Computed values

Rh₆Zn₅B in Immm, no. 71
functional: MACE-MPA-0 (machine-learned potential)
atomic volume: 13.2 Å3/atom

SrWO4 in I41/amd
functional: HSE
atomic volume: 17.1 Å3/atom

BaPtAuBiSb in P2₁/m, no. 11
functional: r²SCAN
atomic volume: 26.5 Å3/atom

Ti4Zn2Al3Ga3 in Cm
functional: HSE
atomic volume: 15.4 Å3/atom

Hf₃Fe₂In in P4/mmm, no. 123
functional: r²SCAN
atomic volume: 17.5 Å3/atom

ordered Rb₀.₅K₀.₅NaSe in P4mm, no. 99
functional: r²SCAN
atomic volume: 29.9 Å3/atom

ordered Hg₂NI₀.₇₅Cl₀.₂₅ in P3̄m1, no. 164
functional: HSE
atomic volume: 28.0 Å3/atom

Sn₆SSe₅ in C2/m, no. 12
functional: GGA-PBEsol
atomic volume: 25.9 Å3/atom